Simulation summary

CH3OH(ads) → CH2OH(ads) + H(ads) on MeCp-covered Ru(0001) (1.9 MeCp/nm²), 1.59 nm² cell | harmonic transition-state theory on r2SCAN+rVV10//rev-vdW-DF2 (remark: the same calculation in rev-vdW-DF2 missed its lab check on clean surfaces' barriers; any barrier to entering the layer is left out) | log10 of the reactive sticking probability at 300 °C, assuming no blocking by the layer -2.5
wurtzite cadmium selenide (No. 186), Sc_Cd, in the growth that favours it most, with chemical potentials relative to the elements of -2.78 eV for Sc and 0 eV for Cd | r2SCAN+rVV10 with HSE06 band edges (remark: not checked against measurements) | formation energy in the +1 charge state with the Fermi level at the valence band maximum -0.67 eV | defect formation energy E^f for a mid-gap Fermi level 0.12 eV
amorphous GaZnO_x (Ga/Zn = 2/1), O atom (bonded to 3 Ga; 3.26 Å from the defect) at interstitial H (charge -1; as a hydroxyl; nearest metals Zn at 2.4 Å, Ga at 2.4 Å, Ga at 2.4 Å, Zn at 2.5 Å and Ga at 2.6 Å) | r2SCAN (remark: such values missed their lab check; a learned potential made the glass; metals trap two of the electrons; includes a lasting rearrangement of the glass) | C_Q(¹⁷O) 6.34 MHz | quadrupolar asymmetry 0.24
hydrogen-passivated Si0.5Ge0.5(100)-2×1 surface (one H on each dimer atom), Si atom (in C4H12NSi; bonded to 2 H and N, and to Si of the surface) of the adsorbed product of the step Si-H* + SiH2(NEt2)2 → Si-SiH2(NEt2)* + HNEt2, coverage 0.82 per nm² | HSE06 ΔSCF on r2SCAN+rVV10 geometries (remark: not checked against measurements; one random arrangement of the alloy; the product may have lower forms) | Si 2p3/2 core-level binding-energy shift relative to Si bonded to 2 H and 2 N in gaseous SiH2(NEt2)2 -1.25 eV
non-crystalline In2O3, O atom (bonded to 3 In; 3.31 Å from the defect) at an O vacancy (charge +2; the missing O was bonded to 3 In; nearest metals In at 2.3 Å, In at 2.4 Å, In at 3.3 Å, In at 3.4 Å and In at 4.0 Å) | HSE06 on r2SCAN geometries (remark: such values missed their lab check; a learned potential made the glass; includes a lasting rearrangement of the glass) | C_Q(¹⁷O) 4.38 MHz
zinc-blende boron nitride, N_B, charge -1, spin 1/2, about Cs symmetry, nucleus: B with 4 N at 1.48 to 1.58 Å, 1.48 Å from the atom with the most spin, mean of 2 alike | r2SCAN on HSE06 geometries | CQ(¹¹B) -0.82 MHz | Voronoi spin population of the atom 0.000 electrons
gas-phase dissociation Pt(CO)2(NCMe) → Pt(CO)2 + MeCN, NCMe: acetonitrile | PBE0-D3(BJ)//ωB97X-D3(BJ) (remark: not checked against measurements) | bond dissociation energy (BDE) at 0 K 0.54 eV
hydrogenated amorphous silicon, with 10% H (modelled as H12Si108), reaction Si-Si + CH3OH → Si-OCH3 + H-Si of one molecule with one Si-Si bond, at one 2.29 Å bond picked as typical, with the attacked Si bonded to 2 H and 2 Si, and the leaving Si to 4 Si at angles of 101°, 103° and 132° to the bond, at the transition state | r2SCAN+rVV10 (remark: a learned potential made the glass; other bonds change too; the highest of 2 saddles; the attacked bond doesn't fully break; a higher saddle may lie on the way) | imag. freq. (rest of host fixed) 1050 cm^-1 | distance between the attacked and leaving Si atoms 2.51 Å | d(Si–O) between the attacked atom and the O from the molecule 2.77 Å | interatomic distance between the reacting molecule's O and the migrating H 1.45 Å | leaving Si–transferred H separation 1.75 Å
ZrO2 on SiO2 (both amorphous), O atom (bonded to 1 H at 0.96 Å, 1 Si at 1.67 Å and 1 Zr at 2.28 Å; bonded to the added H; 1.6 Å into the amorphous SiO2 from the interface) at interstitial H (charge +1; 2.0 Å into the amorphous SiO2 from the interface) in a stack | PBEsol ΔSCF on HSE06 geometries (remark: atoms' shifts narrowly missed their lab check; one small model of the interface; includes this model's interface dipole) | core-hole relaxation contribution to the O 1s chemical shift vs. the defect-free a-ZrO2 interior average 1.75 eV
amorphous In-Ga oxide (In:Ga = 3:1), O atom (bonded to 3 In and 1 Ga; 3.44 Å from the defect) at interstitial H (charge -1; as a hydroxyl; nearest metals In at 2.4 Å, In at 2.6 Å, In at 2.8 Å, In at 2.8 Å and In at 3.5 Å) | LAK on r2SCAN geometries (remark: such values missed their lab check; a learned potential made the glass; it may ionize in a larger cell; metals trap two of the electrons, and in HSE06 such forms are almost never as stable as charge +1; includes a lasting rearrangement of the glass) | C_Q(¹⁷O) 2.93 MHz
gas-phase ligand exchange Ni(acac)2 + AlH(CH3)2 → NiH(acac) + Al(acac)(CH3)2, acac: acetylacetonate | transition-state theory with Eckart tunneling on ωB97M-V//ωB97X-D3(BJ) (remark: not checked against measurements; in ωB97M-V at 300 °C it's limited by collisions, so only an upper bound; a ground state's spin is unsure; overstated, as the saddle lies below the reactants; a second search found a slower path, over a saddle) | log10 of the high-pressure-limit rate constant (cm³ molecule⁻¹ s⁻¹) at 100 °C -9.5 | log10 of the high-pressure-limit rate constant (cm³ molecule⁻¹ s⁻¹) at 200 °C -9.4 | log10 of the high-pressure-limit rate constant (cm³ molecule⁻¹ s⁻¹) at 300 °C -9.4 | log10 of the high-pressure-limit rate constant (cm³ molecule⁻¹ s⁻¹) at 400 °C -9.4
zirconium nitride (No. 225), in biaxial tension in (110), equal strains in the plane, free along its normal | r2SCAN | biaxial elastic modulus M at small strain 505 GPa
perovskite BaTiO3 with 1 W substituting for Ti and 1 Ba vacancy per 8 formula units, lowest arrangement found, stress-free, space group R3m | DD-PBE0 on r2SCAN+rVV10 geometries (remark: not checked against measurements) | calculated band gap 3.32 eV
amorphous In-Ga-Zn oxide (In:Ga:Zn = 3:2:1), O atom (bonded to 1 In and 2 Ga; 2.81 Å from the defect) at an O vacancy (charge 0; the missing O was bonded to 1 In and 2 Ga; nearest metals Ga at 1.5 Å, Ga at 1.7 Å, In at 2.7 Å, Ga at 3.3 Å and Zn at 3.6 Å) | HSE06 on r2SCAN geometries (remark: such values missed their lab check; a learned potential made the glass) | C_Q(¹⁷O) 5.36 MHz
dinickel silicide (No. 62), Pd_Ni, the lowest of the inequivalent sites | r2SCAN (remark: not checked against measurements) | dissolution energy of Pd with elemental bulk Pd and Ni as reference states 0.20 eV
hydroxylated monoclinic-phase HfO2 (001), bridging OH site density 7.6 per nm², reaction O-Hf(C5H5)(NMe2)2* + H2O → O-Hf(C5H5)(NMe2)(OH)* + HNMe2 (co-reactant's ligand exchange; following O-H* + HfCp(NMe2)3 → O-Hf(C5H5)(NMe2)2* + HNMe2; the grafted Hf is bonded to two O and one OH of the surface), 1.06 nm² cell | ωB97M-V//r2SCAN+rVV10 (remark: r2SCAN+rVV10 missed its lab check on barriers; a higher saddle may lie on the way; the barrier may be largely the molecule's release from another site; the path ends above the lowest product, and the step's own rise may be far lower) | overall activation energy, largest rise from any state to a later one, with desorption included 0.91 eV
amorphous InGaO_x (In/Ga = 1/5), O atom (bonded to 1 In and 2 Ga; 2.92 Å from the defect) at interstitial H (charge -1; as H on metal; nearest metals In at 1.8 Å, Ga at 2.5 Å, Ga at 2.7 Å, Ga at 2.9 Å and Ga at 3.0 Å) | r2SCAN (remark: not checked against measurements; a learned potential made the glass; usually not the lowest form at this charge; without the cell's charged background, about 0.2 eV higher per unit of positive charge; with the core hole its sign may differ) | O 1s binding energy shift in the initial-state approximation, relative to the O mean in the pristine film -0.23 eV | O 1s binding energy shift without final-state effects, relative to the same atom in the absence of the defect -0.27 eV
HfZrO4 (Pc), W on Hf's site next to a vacancy of O, an ordered alloy, in its lowest form at each charge | r2SCAN (remark: not checked against measurements) | relaxation volume for q = +4, EF at the VBM 0.9 Å^3 | defect relaxation volume in charge state +4 at EF = E_CBM 9.2 Å^3 | linear strain dependence of the formation energy under in-plane biaxial tension on (001), defect charge +4, Fermi level pinned at the valence band edge -117 meV/% | strain sensitivity of the charged-state formation energy at the VBM, q = +4, uniaxial tensile stress along [100], signed per unit tensile strain -113 meV/%
amorphous InGaZnO4 generated with a cooling rate of 270 K/ps, In atom (bonded to 5 O; 3.80 Å from the defect) at interstitial H (charge +1; as a hydroxyl; nearest metals Zn at 2.3 Å, Zn at 2.6 Å, In at 2.7 Å, Ga at 2.7 Å and Zn at 2.7 Å) | HSE06 on r2SCAN geometries (remark: such values missed their lab check, which had only other elements; a learned potential made the glass) | ¹¹⁵In nuclear quadrupole coupling constant (C_Q) 181 MHz
HfO2/SiO2 bilayer on (110) silicon, O atom (bonded to 2 Si at 1.62 to 1.63 Å with an angle of 132°; 2.6 Å from the defect's centre; 2.2 Å into the amorphous SiO2 from the SiO2/HfO2 interface nearest the channel's upper face) at an O vacancy (charge 0; 1.0 Å into the amorphous SiO2 from the SiO2/HfO2 interface nearest the channel's upper face) in a stack | PBEsol ΔSCF on HSE06 geometries (remark: atoms' shifts narrowly missed their lab check; one small model of the interface) | O 1s binding energy shift with respect to the same atom without the defect -0.58 eV | O 1s initial-state shift referenced to the same atom without the defect -0.34 eV | core-hole screening contribution to the O 1s shift with respect to the same atom in the absence of the defect -0.24 eV
free-standing (001) slab of polar orthorhombic (Pca21) ZrO2 with 6 cation layers, polar axis c, with 2 × (O added as a peroxide) on each face per 27 Å² cell, faces named by its polarization as cut | LDA on r2SCAN+rVV10 geometries (remark: not checked against measurements; the film left that phase as it relaxed, and what it became depends on the search; rough, as the bare film leaves this phase) | reaction energy per O added to the bare film as a peroxide from O2 (negative if favourable) -0.136 eV
clean Ge(001)-2×1, reaction AsH2C(CH3)3(g) → AsHC(CH3)3* + H* (dissociative adsorption; AsHC(CH3)3 goes to the Ge atom and H to the Sn atom) at the two atoms of one dimer (bare Ge and bare Sn), 2.56 nm² cell | HSE06-D3(BJ)//r2SCAN+rVV10 (remark: not checked against measurements) | adsorption energy before reaction, E(adsorbed) − E(separated) -1.57 eV | E(product) − E(separated reactants) -1.62 eV
gas-phase ligand exchange between SiHBr3 and AlH3 to form SiH2Br2 and AlH2Br | CCSD(T)//ωB97X-D3(BJ) (remark: not checked against measurements; its basis overbinds saddles with such heavy atoms, so the barrier is probably too low) | activation enthalpy at 298 K relative to the separated reactants on the singlet surface 8.1 kJ mol⁻¹
SH/H-terminated Ge(100)-(2×1) (one of each per dimer, all SH on the same side of the dimer row), Cl atom (in Cl3Hf; bonded to Hf; Cl-Hf 2.38 Å; one of 2 alike) of the adsorbed product of the step S-H* + HfCl4 → S-HfCl3* + HCl, coverage 0.78 per nm² | HSE06 ΔSCF on r2SCAN+rVV10 geometries (remark: its lab check passed, but had no case like this; the product may have lower forms) | EB(Cl 2p3/2) (adsorbate-free surface E_vac = 0, calibrated to one experimental line) 203.59 eV
pristine TiN(100), Se atom (bonded to 2 H, and to Ti of the surface) of intact adsorbed H2Se, coverage 0.86 per nm² | PBEsol ΔSCF on r2SCAN+rVV10 geometries (remark: its lab check passed, but had no case like this; its calibration, in a metal, may not carry over) | Se 3d5/2 BE (vs. EF, one-point calibration to experiment) 56.57 eV
amorphous InZnO_x (In/Zn = 5/1), In atom (bonded to 5 O; 2.81 Å from the defect) at interstitial H (charge -1; as H on metal; nearest metals In at 1.9 Å, In at 2.0 Å, In at 2.8 Å, Zn at 3.0 Å and In at 3.2 Å) | r2SCAN (remark: such values missed their lab check, which had only other elements; a learned potential made the glass; usually not the lowest form at this charge; includes a lasting rearrangement of the glass) | ¹¹⁵In nuclear quadrupole coupling constant (C_Q) -133 MHz | quadrupolar asymmetry 0.89
reaction MoCp(CO)2(NO)* → Mo(CO)2(NO)* + (Cp)* on Mo(110) precovered with 6.8 O per nm², 1.75 nm² cell | optB88-vdW//rev-vdW-DF2 (remark: the same calculation in rev-vdW-DF2 missed its lab check on clean surfaces' barriers; DFT didn't follow the whole path; the saddle is mainly another motion than the bond's breaking; the clean surface's value is doubtful) | change in apparent activation energy relative to the clean surface, both measured from the gas phase 1.54 eV
Ir(111) with no preadsorbed species, band of the skeletal bend at C bonded to three C and Pt (mixed with the skeletal bend at CH bonded to two C, Ir and Pt; Ir-C stretch of CH2 bonded to C and Ir; the 2nd highest in wavenumber of 3 such; one mode per cell) at the reacting site after the step Pt(MeCp)Me3 → C9H15Pt* + H* (Pt(MeCp)Me3 dissociates at a C-H bond of the ring's methyl), 1.0 nm² cell | r2SCAN+rVV10 (remark: such values missed their lab check in r2SCAN+rVV10; the product may have lower forms) | harmonic wavenumber 586 cm^-1 | ω_harm (D in place of H) 529 cm^-1
reaction Ru(tmm)(CO)3* → Ru(CH2C(CH)CH2)(CO)3* + H* on Al-terminated RuAl(100) precovered with 6.2 CH3 per nm², 1.61 nm² cell, tmm: trimethylenemethane | harmonic transition-state theory on RPBE//rev-vdW-DF2 (remark: the barrier may be too high, as the path starts above the reactants' lowest state; the barrier may be too low, as DFT didn't follow the whole path; may be too fast, as any rise to the separated fragments isn't counted; the reactant is unbound in this method, so this means little) | 200 °C forward rate constant, log10(k/s⁻¹) -12.2 | 300 °C forward rate constant, log10(k/s⁻¹) -7.7 | 400 °C forward rate constant, log10(k/s⁻¹) -4.5
diamond cubic Si (Fd-3m), Au on Si's site next to interstitial Fe, charge 0, spin 3/2, about Cs symmetry, nucleus: Au with 4 Si at 2.33 to 2.47 Å and 1 Fe at 2.56 Å, part of the defect, 2.56 Å from the atom with the most spin | PBEsol on HSE06 geometries (remark: transition-metal guests' couplings missed their lab check; another electronic state than HSE06's; not a gapped ground state in this method) | A_iso(¹⁹⁷Au) 15.2 MHz | dipolar part T of the ¹⁹⁷Au hyperfine coupling (A∥ = a_iso + 2T) 1.89 MHz
ZrO2 in the orthorhombic Pbcn structure with 6.25% Ba and 12.5% Nb substitution on the cation sublattice, stress-free, one quasi-random Zr26Nb4Ba2O64 cell | r2SCAN (remark: not checked against measurements) | shortest pseudocubic lattice parameter 5.005 Å | intermediate axis length of the pseudocubic unit cell 5.252 Å | largest pseudocubic lattice parameter 5.697 Å
rutile SnO2 (P42/mnm), Ca on Sn's site, charge -1, spin 1/2, about Cs symmetry, nucleus: Sn with 6 O at 2.06 to 2.08 Å, 3.58 Å from the atom with the most spin | DD-PBE0 on HSE06 geometries (remark: the isotropic part lacks core polarization) | a_iso(¹¹⁹Sn) 12.0 MHz | anisotropic part (A∥ − a)/2 of the ¹¹⁹Sn hyperfine interaction -0.49 MHz